First-principles data

DFT (r2SCAN) predicts that Nb4Ti4Sc2NaN11 (P63mc) has a mean atomic volume of 10.5 Å3/atom.
r²SCAN+rVV10 gives the (10-17) surface plane of InBi3Te6 (R3m) (remark: may be polar) a γ_surf of 0.47 J/m^2.
DFT (r2SCAN) predicts that Ir5Mn (P2/m) has an elastic shear modulus of 195 GPa and a Young modulus of 484 GPa.
r²SCAN+rVV10 gives GeSi15C16 (Pm) a K0 of 227 GPa.
DFT (r2SCAN) predicts that the (210) surface of ZnGeSe3 (P2221) has an IP of 5.88 eV.
r²SCAN+U predicts that Li3FeAl2O6 (Pna21) has a magnetization M of 0.00 Bohr magnetons per atom.
an optimally tuned hybrid predicts that TmAgSe2 (Pnma) (remark: 4f levels left out) has a calculated band gap of 3.24 eV.
DFT (r2SCAN) gives AlGa3Ir4 (Im-3m) an elastic shear modulus of 75 GPa and a Young modulus of 205 GPa.
DFT (r2SCAN) gives Pt3Ni (P-1) a magnetization M of 0.00 Bohr magnetons per atom.
r²SCAN+rVV10 gives MgZrBi (P4/nmm) a crystal density of 7.59 g/cc, a crystal binding energy relative to isolated atoms of 3.67 eV atom⁻¹ and a total DOS at the Fermi energy of 0.553 per eV per atom.
DFT (r2SCAN) predicts that double perovskite TaAlCa2O6 has a calculated minimum vertical gap between the valence and conduction bands of 4.86 eV.
hybrid DFT (HSE06) predicts that IrAl36B11N48 (P1) has a calculated band gap with SOC of 1.56 eV.
r²SCAN+U ΔSCF, scaled to measurement gives rhombohedral YOF an estimated position of the lowest-energy 4f–5d absorption of trivalent cerium of 3.41 eV.
r²SCAN+U predicts that PdMn8Si15O40 (P-1) has a crystal density of 4.23 g/cc.
DFT (r2SCAN) gives Pd2GeSb (P21/m) a crystal density of 9.12 g/cc, a decomposition energy ΔEd (compound minus competing phases) of 54 meV/atom, a crystal binding energy relative to isolated atoms of 4.03 eV atom⁻¹ and a total DOS at the Fermi energy of 0.38 per eV per atom.
DFT-LDA gives Be3Cu28Ge5 (P31m) an elastic shear modulus of 47 GPa and a Young modulus of 129 GPa.
DFT (r2SCAN) gives the (001) surface plane of AuCu3O4 (P2/m) a γ_surf of 0.26 J/m^2.
derived from a search for surface states (r²SCAN) predicts that chalcopyrite ZnSiAs2 (I-42d) (remark: may differ on a face or cut of like energy) has a surface-to-bulk band gap ratio (semilocal DFT) of 47 %.
DFT (r2SCAN) gives Cu2ZnAl3PS5 (P-4) a mean atomic volume of 18.9 Å3/atom.
BEEF-vdW predicts that NdYMg6 (P-43m) has a crystal density of 2.99 g/cc, a decomposition energy ΔEd (compound minus competing phases) of 89 meV/atom and a total DOS at the Fermi energy of 0.64 per eV per atom.
DFT (r2SCAN) gives Zr4AlC3 (P63/mmc) a formation energy E_f of the most favorable swap defect between two different elements of 3.12 eV.
DFT (r2SCAN) predicts that ZrIn2N2 (P-3m1) has an E_f of -0.67 eV atom⁻¹.
G0W0 with spin-orbit coupling predicts that GaInAs2 (Pna21) has a calculated band gap of 0.66 eV. Measurements on Ga0.5In0.5As (alloy, F-43m) find a band gap of 0.72 eV (polycrystal, 300 K, direct, n = 5e16 to 2.5e18 cm-3, photoconductivity).
r²SCAN0 predicts that Ca16Ba7GeBr48 (P31m) has a crystal density of 3.51 g/cc and a decomposition energy ΔEd (compound minus competing phases) of 34 meV/atom.